First-principles data

Crystal	Space group	Case	Method	Remark	Enthalpy of formation [eV per atom]	measured
tetragonal TiHfPb<sub>2</sub>O<sub>6</sub>	No. 123	Pmmm initial structure	MACE-MPA-0 (machine-learned potential)	-	-2.6	-
cubic VN	-	-	GGA-PBE	-	-1.0	formation enthalpy = -218 kJ/mol (face centred cubic)
tetragonal HgMgSe<sub>2</sub>	No. 115	-	LDA	-	-0.7	-
orthorhombic Al<sub>2</sub>GaAsSb<sub>2</sub>	No. 44	-	GGA-PBEsol	-	-0.2	-
cubic Ir<sub>3</sub>Hf	No. 221	-	PET-OMat-S (machine-learned potential)	-	-0.8	-
tetragonal SnMgO<sub>2</sub>	No. 99	-	LDA	-	-2.0	-
trigonal In<sub>2</sub>AlP<sub>2</sub>Bi	No. 156	-	GGA-PBEsol	doubtful: it includes the strain energy of another functional's geometry	-0.1	-
monoclinic Zr<sub>2</sub>Hf<sub>4</sub>CP<sub>5</sub>	No. 8	-	GGA-PBEsol	-	-1.3	-
IrNiSi	Amm2	-	RPBE	-	-0.4	-
tetragonal PbGd<sub>2</sub>BaO<sub>5</sub>	No. 127	-	PBE+U	-	-2.8	-
orthorhombic TaTiGe<sub>2</sub>	No. 38	-	r2SCAN+rVV10	doubtful: it includes the strain energy of another functional's geometry	-0.3	-
orthorhombic TiNbPb<sub>2</sub>O<sub>6</sub>	No. 25	-	r²SCAN	doubtful: it includes the strain energy of another functional's geometry	-2.4	-
tetragonal TiZrCa<sub>2</sub>O<sub>6</sub>	No. 123	-	GGA-PBE	-	-3.1	-
cubic FeSi	No. 221	-	MACE-MPA-0 (machine-learned potential)	-	-0.5	FeSi (P213): formation enthalpy = -80.3 kJ/mol (298 K)
CrCoSn2	P2/m	-	r²SCAN	doubtful: it includes the strain energy of another functional's geometry	0.1	-
NbMoN2	Cm	-	revPBE	doubtful: it includes the strain energy of another functional's geometry	-0.8	-
GaTaS₂Se₂	No. 10	-	GGA-PBEsol	doubtful: it includes the strain energy of another functional's geometry	-0.7	-
rhombohedral CrZnBa<sub>3</sub>O<sub>6</sub>	No. 167	-	PBE+U	-	-2.5	-
monoclinic Nb<sub>2</sub>Ta<sub>3</sub>C<sub>5</sub>	No. 12	-	GGA-PBE	-	-0.6	-
trigonal Bi<sub>2</sub>HgSrBa	No. 156	-	GGA-PBEsol	-	-0.7	-
rhombohedral AuK<sub>5</sub>CS	No. 160	-	SevenNet-0 (machine-learned potential)	-	-0.1	-
cubic HfSr<sub>2</sub>GeO<sub>6</sub>	No. 225	-	MACE-MPA-0 (machine-learned potential)	-	-3.0	-
rhombohedral Zn<sub>15</sub>Eu<sub>2</sub>Ge<sub>2</sub>	No. 166	-	PBE+U	-	-0.2	-
orthorhombic Nb<sub>4</sub>TaN<sub>5</sub>	No. 38	-	PET-OMat-S (machine-learned potential)	-	-1.2	-
bulk Janus 3R-MoSSe	-	-	RPBE	doubtful: it includes the strain energy of another functional's geometry	-0.7	-
trigonal GaIn<sub>2</sub>N<sub>3</sub>	No. 156	-	r²SCAN	-	-0.2	-
orthorhombic ZnPbSSe	No. 25	-	PET-OMat-S (machine-learned potential)	-	-0.5	-
monoclinic Ru<sub>2</sub>Cu<sub>3</sub>NaS<sub>6</sub>	No. 12	-	GGA-PBE	-	-0.3	-
Sn5SSe2Te2	Imm2	-	GGA-PBEsol	-	-0.4	-
orthorhombic AlGaSc<sub>2</sub>N<sub>4</sub>	No. 44	-	GGA-PBE	doubtful: it includes the strain energy of another functional's geometry	-1.4	-
beta-Sn<sub>3</sub>N<sub>4</sub>	No. 176	-	PBE+D3	-	0.4	-
Co3Cu3Sb2	P-4m2	-	r²SCAN	doubtful	0.2	-